{"compound": "strontium gallate", "space_group": "#14", "system": "oxygen self-interstitial (O_i)", "method": "r²SCAN with HSE06 band edges", "remark": "further charges may be stable", "zero-phonon line energy E_ZPL for capture of a hole by the defect with charge -2 [eV]": 2.38, "relaxation energy E_rel (hole capture, initial charge -2) [eV]": 1.15, "luminescence band maximum for radiative capture of a hole by the defect with charge -2 [eV]": 1.24, "emission bandwidth at room temperature for hole capture by a center of charge -2 [eV]": 0.60}
{"compound": "wurtzite BeO", "space_group": "P63mc", "system": "Li on Be's site next to a vacancy of Be", "method": "PBE0", "remark": "Li_Be–v_Be(+1) can rearrange into a lower defect; Li_Be–v_Be can rearrange into a lower defect", "binding energy (positive = bound) for Li_Be^{×} + Vac_Be^{•} → (Li_Be–Vac_Be)^{•} [eV]": 0.27}